Computed values

[r2SCAN] LaTaN3 (P21/c): electron density of states mass = 2.0 m_e, effective density of conduction states at 300 K = 6.9e+19 per cm³, distance to the next conduction band = 0.34 eV, hole mass = 1.0 m_e, hole density of states mass = 0.96 m_e, effective density of valence states at 300 K = 2.3e+19 per cm³
[r2SCAN] BiMgSc2O6 (R3): electron density of states mass = 10 m_e, effective density of conduction states at 300 K = 8.1e+20 per cm³, distance to the next conduction band of its spin = 3.46 eV, hole mass = 11 m_e, hole density of states mass = 22 m_e, effective density of valence states at 300 K = 2.7e+21 per cm³
[r2SCAN+rVV10] SrCa2Po3 (Immm): electron density of states mass = 0.90 m_e, effective density of conduction states at 300 K = 2.1e+19 per cm³, distance to the next conduction band = 0.42 eV, hole mass = 0.55 m_e, hole density of states mass = 0.85 m_e, effective density of valence states at 300 K = 2e+19 per cm³
[r2SCAN] BaScO(AsO4) (C2/c): electron density of states mass = 0.55 m_e, effective density of conduction states at 300 K = 1e+19 per cm³, distance to the next conduction band = 1.11 eV, hole mass = 1.5 m_e, hole density of states mass = 9.8 m_e, effective density of valence states at 300 K = 7.7e+20 per cm³
[r2SCAN+U+rVV10] (NH4)2Fe3(P2O7)2·2H2O (P21/c): electron density of states mass = 6.2 m_e, effective density of conduction states at 300 K = 3.9e+20 per cm³, distance to the next conduction band of its spin = 0.11 eV, hole mass = 41 m_e, hole mass within layers = 28 m_e, hole density of states mass = 16 m_e
[r2SCAN+rVV10] BaHo2Te4 (Pnma): electron density of states mass = 0.50 m_e, effective density of conduction states at 300 K = 8.8e+18 per cm³, distance to the next conduction band = 0.22 eV, hole mass = 0.50 m_e, hole density of states mass = 0.79 m_e, effective density of valence states at 300 K = 1.8e+19 per cm³
[r2SCAN+rVV10] Cs2GdTmS4 (P-3m1): electron density of states mass = 0.97 m_e, effective density of conduction states at 300 K = 2.4e+19 per cm³, distance to the next conduction band of its spin = 0.03 eV, hole mass = 1.4 m_e, hole density of states mass = 3.8 m_e, effective density of valence states at 300 K = 1.8e+20 per cm³
[r2SCAN+rVV10] C9H14EuN3O10S3 (P-1): electron density of states mass = 11 m_e, effective density of conduction states at 300 K = 9.6e+20 per cm³, distance to the next conduction band of its spin = 0.04 eV, distance to the conduction bottom of the other spin = 3.35 eV, hole mass = 9.7 m_e, hole density of states mass = 7.4 m_e
[r2SCAN+rVV10] Li3BiBr6 (C2): electron density of states mass = 1.7 m_e, effective density of conduction states at 300 K = 5.4e+19 per cm³, distance to the next conduction band = 0.27 eV, hole mass = 1.5 m_e, hole density of states mass = 3.4 m_e, effective density of valence states at 300 K = 1.6e+20 per cm³
[r2SCAN] K2PmPuO6 (Fm-3m): electron density of states mass = 19 m_e, effective density of conduction states at 300 K = 2e+21 per cm³, distance to the next conduction band of its spin = 0.00 eV, hole mass = 4.0 m_e, hole density of states mass = 24 m_e, effective density of valence states at 300 K = 2.9e+21 per cm³
[r2SCAN] Sr2PdNpO6 (C2/m): electron density of states mass = 3.8 m_e, effective density of conduction states at 300 K = 1.8e+20 per cm³, distance to the next conduction band of its spin = 0.62 eV, hole mass = 2.7 m_e, hole density of states mass = 5.9 m_e, effective density of valence states at 300 K = 3.6e+20 per cm³
[r2SCAN] ZnBeS2 (Cm): electron density of states mass = 0.75 m_e, effective density of conduction states at 300 K = 1.6e+19 per cm³, distance to the next conduction band = 0.61 eV, hole mass = 0.61 m_e, hole density of states mass = 1.0 m_e, effective density of valence states at 300 K = 2.5e+19 per cm³
[r2SCAN] Ba2NbO3N (Cmcm): electron density of states mass = 1.1 m_e, effective density of conduction states at 300 K = 3.1e+19 per cm³, distance to the next conduction band = 1.05 eV, hole mass = 0.54 m_e, hole density of states mass = 1.7 m_e, effective density of valence states at 300 K = 5.6e+19 per cm³
[r2SCAN+rVV10] CsTlHgBr4 (P21/m): electron density of states mass = 1.2 m_e, effective density of conduction states at 300 K = 3.5e+19 per cm³, distance to the next conduction band = 0.46 eV, hole mass = 2.2 m_e, hole density of states mass = 3.6 m_e, effective density of valence states at 300 K = 1.7e+20 per cm³
[r2SCAN] PbCrOsO6 (P312): electron density of states mass = 2.3 m_e, effective density of conduction states at 300 K = 8.9e+19 per cm³, distance to the next conduction band of its spin = 0.00 eV, hole mass = 10 m_e, hole density of states mass = 10 m_e, effective density of valence states at 300 K = 8.2e+20 per cm³
[r2SCAN] PbNbVO6 (P3): electron density of states mass = 8.7 m_e, effective density of conduction states at 300 K = 6.4e+20 per cm³, distance to the next conduction band = 0.05 eV, hole mass = 1.1 m_e, hole density of states mass = 1.1 m_e, effective density of valence states at 300 K = 2.9e+19 per cm³
[r2SCAN] BiWO4F (C2/m): electron density of states mass = 2.9 m_e, effective density of conduction states at 300 K = 1.2e+20 per cm³, distance to the next conduction band = 0.33 eV, hole mass = 2.1 m_e, hole density of states mass = 3.1 m_e, effective density of valence states at 300 K = 1.4e+20 per cm³
[r2SCAN+rVV10] Rb3Pm2SmS6 (C2/m): electron density of states mass = 1.4 m_e, effective density of conduction states at 300 K = 4e+19 per cm³, distance to the next conduction band = 0.38 eV, hole mass = 0.91 m_e, hole density of states mass = 1.8 m_e, effective density of valence states at 300 K = 6e+19 per cm³
[r2SCAN+rVV10] Ba2CuUS5 (Cmc21): electron density of states mass = 9.3 m_e, effective density of conduction states at 300 K = 7.1e+20 per cm³, distance to the next conduction band of its spin = 0.00 eV, hole mass = 1.5 m_e, hole density of states mass = 2.6 m_e, effective density of valence states at 300 K = 1.1e+20 per cm³
[r2SCAN] RbV3O8 (P21/m): electron density of states mass = 4.8 m_e, effective density of conduction states at 300 K = 2.6e+20 per cm³, distance to the next conduction band = 0.32 eV, hole mass = 8.5 m_e, hole density of states mass = 8.2 m_e, effective density of valence states at 300 K = 5.8e+20 per cm³
[r2SCAN+rVV10] Rb3U2NpTe6 (C2/m): electron density of states mass = 1.7 m_e, effective density of conduction states at 300 K = 5.4e+19 per cm³, distance to the next conduction band of its spin = 0.09 eV, hole mass = 4.9 m_e, hole density of states mass = 6.2 m_e, effective density of valence states at 300 K = 3.9e+20 per cm³
[r2SCAN+U] K2NiO2 (I4/mmm): electron density of states mass = 22 m_e, effective density of conduction states at 300 K = 2.6e+21 per cm³, distance to the next conduction band of its spin = 0.00 eV, hole mass = 2.6 m_e, hole density of states mass = 5.0 m_e, effective density of valence states at 300 K = 2.8e+20 per cm³
[r2SCAN+rVV10] Cs3VS4 (Pnma): electron density of states mass = 2.7 m_e, effective density of conduction states at 300 K = 1.1e+20 per cm³, distance to the next conduction band = 0.02 eV, hole mass = 13 m_e, hole density of states mass = 14 m_e, effective density of valence states at 300 K = 1.3e+21 per cm³
[r2SCAN+rVV10] Rb3Np2PuTe6 (P-31m): electron density of states mass = 13 m_e, effective density of conduction states at 300 K = 1.1e+21 per cm³, distance to the next conduction band of its spin = 0.03 eV, hole mass = 1.2 m_e, hole density of states mass = 2.0 m_e, effective density of valence states at 300 K = 7.1e+19 per cm³